Computed values

## non-crystalline In–Ga–Zn oxide with [In]:[Ga]:[Zn] = 10:1:1, Zn atom (bonded to 5 O; 2.71 Å from the defect) at interstitial H (charge +1; as a hydroxyl; nearest metals In at 2.6 Å, In at 2.6 Å, Zn at 2.7 Å, In at 2.8 Å and In at 3.3 Å)
DFT (r2SCAN) results
remark: such values missed their lab check; a learned potential made the glass
quadrupole coupling C_Q of ⁶⁷Zn: -19.5 MHz
field-gradient asymmetry η: 0.79

## gaseous ZrCl4(CO), name: carbonyltetrachlorozirconium
G0W0@ωB97X-D3(BJ)//ωB97X-D3(BJ) results
remark: not checked against measurements
binding energy of occupied level 13 (counted from the highest, with levels of like energy grouped): 37.1 eV
binding energy of occupied level 14 (counted from the highest, with levels of like energy grouped): 39.0 eV

## the gas-phase dissociative electron attachment e⁻ + AlCl(NiPr2) → Al(NiPr2) + Cl⁻
CCSD(T)//ωB97X-D3(BJ) results
remark: not checked against measurements
thermochemical threshold energy at 0 K: -0.23 eV

## encounter complex in the gas-phase protolytic reaction of RuOF4 with CH3OH yielding RuO(CH3O)F3 and HF, singlet
ωB97X-D3(BJ) results
H-F distance (bond that the reaction forms): 2.23 Å
H-F Mayer bond order (bond that the reaction forms): 0.00

## amorphous In-Zn oxide (In:Zn = 5:1), O atom (bonded to 3 In; 2.16 Å from the defect) at interstitial H (charge -1; as a hydroxyl; nearest metals In at 2.4 Å, Zn at 2.5 Å, In at 2.7 Å, In at 2.9 Å and In at 2.9 Å)
HSE06 on r2SCAN geometries results
remark: such values missed their lab check; a learned potential made the glass; it may ionize in a larger cell; metals trap two of the electrons, and in HSE06 such forms are almost never as stable as charge +1
quadrupole coupling C_Q of ¹⁷O: 4.93 MHz

## non-crystalline In–Ga–Zn oxide with [In]:[Ga]:[Zn] = 5:1:3, 12 non-hydroxyl O atoms (those within 4 Å of the defect) at interstitial H (charge -1; as a hydroxyl; nearest metals Zn at 2.5 Å, Zn at 2.8 Å, In at 2.8 Å, In at 2.8 Å and Zn at 2.8 Å)
DFT (r2SCAN) results
remark: not checked against measurements; a learned potential made the glass; it may ionize in a larger cell; metals trap two of the electrons, and in HSE06 such forms are almost never as stable as charge +1; includes a lasting rearrangement of the glass; without the cell's charged background, about 0.2 eV higher per unit of positive charge
mean initial-state O 1s binding-energy shift (relative to the same atoms without the defect): 0.12 eV

## reaction MoH2(EtCp)2* → MoH(EtCp)2* + H* on Mo(110) precovered with 9.1 H per nm², 1.75 nm² cell
rev-vdW-DF2 results
remark: this method missed its lab check on clean surfaces' barriers
energy of the transition state relative to the gas-phase reactant: -4.14 eV
energy of the transition state less that on the clean surface, both relative to the gas: 0.47 eV

## 4H-SiC (P63mc), P on C's site next to vanadium (V, which isn't a vacancy) on Si's site, in its lowest form at each charge
DFT (r2SCAN) results
remark: not checked against measurements
lowest principal value of the elastic dipole (positive if it expands the crystal) (charge +1, Fermi level at the valence band top): 6.1 eV
middle principal value of the elastic dipole (positive if it expands the crystal) (charge +1, Fermi level at the valence band top): 25.6 eV
highest principal value of the elastic dipole (positive if it expands the crystal) (charge +1, Fermi level at the valence band top): 25.9 eV

## ZyALD (CpZr(NMe2)3) on clean Ta(110), coverage 0.81 per nm², intact
vdW-DF2 results
remark: partly dissociated, with a bond stretched by over 18%; at best metastable, as a reacted form is lower in r2SCAN+rVV10
shortest bond from adsorbate Zr to surface Ta: 3.07 Å

## O-vacancy defect near the interface between HfSiO4 and Si(001), 0.7 Å into the amorphous HfSiO4 from interface 2, the lower (001) face of Si against HfSiO4, at a site bonded to 2 Hf + 1 Si
hybrid DFT (HSE06) results
remark: one site in one model
net spin moment (charge state +1): 1 μB
shortest distance across the vacancy, Hf-Hf (charge state +1): 3.24 Å
largest Hirshfeld spin of one atom, on Si (charge state +1): 0.44 μB

## monoclinic ZrO2 (P21/c), Pb on Zr's site, charge -1, spin 1/2, about C1 symmetry, nucleus: O with 3 Zr at 2.13 to 2.21 Å and 1 Pb at 2.31 Å, 2.31 Å from the atom with the most spin
PBEsol on HSE06 geometries results
remark: this charge is never the stable one
isotropic ¹⁷O hyperfine coupling a: -56.2 MHz
axial ¹⁷O hyperfine coupling b (A∥ = a + 2b): -15.2 MHz
quadrupole coupling eQVzz/h of ¹⁷O: -1.31 MHz
net spin on the atom (in its Voronoi cell): 0.104 electrons

## CH3C(CH2)NC(CH2)NC(CH2)CH3* → CH3C(CH)NC(CH2)NC(CH2)CH3* + H*, Al/Cu-terminated η2-CuAl(001), axes b < c < a
r2SCAN+rVV10//rev-vdW-DF2 results
remark: the same calculation in rev-vdW-DF2 missed its lab check
activation barrier from the adsorbed reactant: 1.25 eV

## amorphous In-Ga-Zn oxide (In:Ga:Zn = 1:1:4), Zn atom (bonded to 4 O; 2.96 Å from the defect) at an O vacancy (charge 0; the missing O was bonded to 3 Zn; nearest metals Zn at 1.6 Å, Zn at 1.7 Å, Zn at 2.1 Å, Zn at 3.0 Å and Zn at 3.0 Å)
HSE06 on r2SCAN geometries results
remark: such values missed their lab check; a learned potential made the glass
quadrupole coupling C_Q of ⁶⁷Zn: 14.3 MHz

## θ-alumina, missing O atom complexed with a missing O atom, charge +1, spin 1/2, on the O site with 3 Al at a mean 1.83 Å and the O site with 3 Al at a mean 1.79 Å, about C1 symmetry, nucleus: Al with 2 O at 1.78 to 1.81 Å, with the most spin
DD-PBE0 on HSE06 geometries results
remark: this charge is never the stable one
net spin on the atom (in its Voronoi cell): 0.291 electrons

## reaction Rh(CH2CHCHCH2)(Cp)* → Rh(CH2CHCHCH2)* + (Cp)* on Rh(111) precovered with 12.7 H per nm², 1.57 nm² cell
optB88-vdW//rev-vdW-DF2 results
remark: the same calculation in rev-vdW-DF2 missed its lab check on clean surfaces' barriers; an adsorbate's ring lies on the surface, and has nearly left its metal; an adsorbed state may be short-lived
activation barrier from the adsorbed reactant: 0.01 eV

## NiSi(010) surface step CH2NH2(ad) → CHNH2(ad) + H(ad) (Ni/Si-terminated, cell edges b < a < c)
optB88-vdW//rev-vdW-DF2 results
remark: not checked against measurements
reaction energy (each species adsorbed separately): 0.28 eV

## monoclinic HfO2 (P21/c), Ba on Hf's site next to S on O's site, charge +1, spin 1/2, on the O site with 3 Hf at a mean 2.08 Å, about C1 symmetry, nucleus: O with 1 S at 1.66 Å, 2 Hf at 2.19 to 2.27 Å and 1 Ba at 2.59 Å, 1.66 Å from the atom with the most spin
hybrid DFT (HSE06) results
remark: this charge is never the stable one
isotropic ¹⁷O hyperfine coupling a: -22.2 MHz
axial ¹⁷O hyperfine coupling b (A∥ = a + 2b): -21.5 MHz
quadrupole coupling eQVzz/h of ¹⁷O: -7.88 MHz
field-gradient asymmetry η: 0.26
net spin on the atom (in its Voronoi cell): 0.119 electrons
net s spin on the atom (in its PAW sphere): 0.003 electrons

## non-crystalline In–Ga–Zn oxide with [In]:[Ga]:[Zn] = 3:2:1, In atom (bonded to 6 O; 2.85 Å from the defect) at an O vacancy holding two H (charge +2; as one H on metal and a hydroxyl; the missing O was bonded to 3 In and 1 Ga; nearest metals In at 2.1 Å, In at 2.2 Å, Ga at 2.4 Å, In at 2.4 Å and Ga at 3.7 Å)
HSE06 on r2SCAN geometries results
remark: such values missed their lab check, which had only other elements; a learned potential made the glass
quadrupole coupling C_Q of ¹¹⁵In: 214 MHz

## the reaction SiHCl3* → SiCl3* + H* on Si-terminated C54-TiSi2(111) precovered with 17.6 Ti per nm², 1.36 nm² cell
r2SCAN+rVV10//rev-vdW-DF2 results
remark: the same calculation in rev-vdW-DF2 missed its lab check on clean surfaces' barriers; the program warned about an electronic state; no saddle, as the path falls straight to the products; a reactant or product has no intact minimum; further bonds break past the saddle
energy of the proposed path's top relative to the gas-phase reactant: -0.43 eV

## oxygen vacancy with 2 incorporated hydrogen atoms near the interface of amorphous Al2O3 on amorphous InGa3Zn2O8, 0.7 Å into the amorphous Al2O3 from interface 1
hybrid DFT (HSE06) results
remark: one site in one model; includes a wider rearrangement of the stack; an unsure charge correction; a lower structure may be missing; not checked against measurements
binding energy (positive if bound) relative to 2 free H atoms (charge +2 before and after): 3.80 eV

## polar orthorhombic Pca2_1 phase of HfO2 with 12.5% of its cations replaced by La clustered on neighbouring sites and 3.12% of its O sites vacant for charge compensation, stress-free, Hf28La4O62 cell, uniform polarization reversal with oxygen crossing the cation planes, through Pbcm
r2SCAN+rVV10 results
remark: this method missed its lab check; the polar phase is strongly distorted; real films switch at far lower fields
intrinsic coercive field from the path's steepest slope (forward): 22.7 MV/cm
intrinsic coercive field from the path's steepest slope (backward): 22.7 MV/cm

## A-type lanthanum oxide, N atom occupying an O lattice site, net spin 1 μB at charge +6 and 0 μB at charge +5, in a metastable form at charge +5
HISS results
remark: it has rearranged away from the named sites; one charge is never the lowest (negative U); an unsure charge correction; the host itself traps this carrier about as well; this method missed its lab check
transition level above valence band (+6/+5): 0.92 eV
transition level below conduction band (+6/+5): 4.98 eV

## elementary step Pt(CH3)2(CO)2* + O* → Pt(CH2)(CH3)(CO)2* + OH* on Pt(111)
RPBE//rev-vdW-DF2 results
remark: this method puts whole depositions too far uphill; a bond is so stretched that an adsorbate may be little more than its pieces; a ligand is bound by another atom than usual
reaction energy (each species adsorbed separately): -0.16 eV

## gas-phase dissociative ionization e⁻ + SnH3(NEt2) → SnH2(NEt2)⁺ + H + 2 e⁻
CCSD(T)//ωB97X-D3(BJ) results
remark: not checked against measurements
thermochemical threshold energy at 0 K: 9.46 eV

## S diffusing outward at the Ti(0001) surface, 1.9 S atoms/nm², from its most stable site 2.15 to 4.3 Å deep to that up to 2.15 Å deep
BEEF-vdW + harmonic transition-state theory on rescaled rev-vdW-DF2 geometries and vibrations results
remark: not checked against measurements; magnetic, but relaxed without spin
log10 of the rate constant in s⁻¹ (200 °C): -3.9
log10 of the rate constant in s⁻¹ (300 °C): -0.9
log10 of the rate constant in s⁻¹ (400 °C): 1.1

## non-crystalline sp² BN, reaction B-N + H2S → B-SH + H-N of one molecule with one B-N bond, at one 1.48 Å bond picked for a low transition state and for a low product, with the attacked B bonded to 3 N, and the leaving N to 3 B at angles of 102° and 143° to the bond
transition-state theory on r2SCAN+rVV10 results
remark: not checked against measurements; the glass is a bond-switching model; may be several orders of magnitude too high; the highest of 2 saddles; no tunnelling or back reaction
log10 of the rate constant in s⁻¹ (once the molecule is beside the bond, 25 °C): 1.0
log10 of the rate per bond in s⁻¹ (in equilibrium with the gas at 1 bar, 25 °C): 0.9

## zinc-blende ZnS (F-43m), Na on Zn's site next to interstitial H, in its lowest form at each charge
hybrid DFT (HSE06) results
remark: not checked against measurements
relaxation volume (charge 0): 16.7 Å³
slope of the formation energy with tensile biaxial strain in the (001) plane (charge 0): -64 meV/%
slope of the formation energy with tensile strain under uniaxial stress along [110] (charge 0, minimum over orientations): -51 meV/%
slope of the formation energy with tensile strain under uniaxial stress along [110] (charge 0, maximum over orientations): -15 meV/%

## SiH3N(CH2)(CH3) + CHF3 abstraction channel of the gas-phase SiH3N(CH3)2 + CF3 reaction
PW6B95-D3(BJ)//ωB97X-D3(BJ) results
remark: the same calculation in ωB97M-V missed its lab check on activation energies
activation enthalpy at 298 K (from separated reactants, doublet path): 7.7 kJ/mol

## α-Ga2O3 (R-3c) with H on 2.08% of the O sites (1.3×10²¹ cm⁻³), periodic array of neutral dopants, at the undoped r2SCAN lattice, no spin-orbit coupling
HSE06 on r2SCAN geometries results
remark: not checked against measurements
shift of the valence band edge on doping (aligned at the host's cores): -0.039 eV
spectral weight kept by the valence band edge: 93 %
share of the valence band edge on H: 1.0 %
shift of the conduction band edge on doping (aligned at the host's cores): 0.046 eV
spectral weight kept by the conduction band edge: 94 %
share of the conduction band edge on H: 1.3 %

## additional B atom in a-Ti35Si22N43, mean over cells, without zero-point energy
RPBE on rescaled r2SCAN geometries results
remark: not checked against measurements; a most stable site has a host atom moved to another place, and a lower one may have been missed; a learned potential made the glass
solution energy at the most stable site (per atom, from α-rhombohedral B): -0.12 eV

## a-InGaZnO4 (low density, 5.24 g/cc), O atom (neighbours Ga at 1.83 Å (which has 4 O), In at 1.99 Å (4 O), Zn at 2.04 Å (4 O); 2.85 Å from the defect) at an O vacancy (charge 0; the missing O was bonded to 2 In and 1 Zn; nearest metals In at 1.8 Å, Zn at 2.1 Å, In at 2.5 Å, Ga at 3.1 Å and Ga at 3.6 Å), 1 eV broadening, energy scale calibrated to ZnO's measured peak
r2SCAN with a full core hole results
remark: such values missed their lab check; a learned potential made the glass
onset of the O K-edge absorption (where the cross-section reaches 0.25 Mb): 530.75 eV
centroid of the O K-edge absorption (over 528 to 548 eV): 538.47 eV
peak energy of the O K-edge absorption (1st of 4 peaks): 531.3 eV
peak energy of the O K-edge absorption (2nd of 4 peaks): 535.2 eV
peak energy of the O K-edge absorption (3rd of 4 peaks): 539.0 eV
peak energy of the O K-edge absorption (4th of 4 peaks): 541.2 eV

## the aqueous oxidation of the Si-H bond of SiH2(OH)-H by peracetic acid, 3 further explicit waters, etchant at 1 mol/L, multistep oxidation
ωB97M-V/SMD//B3LYP-D4 results
remark: this method missed its lab check
electronic energy of the product complex relative to the separated reactants: -488.8 kJ/mol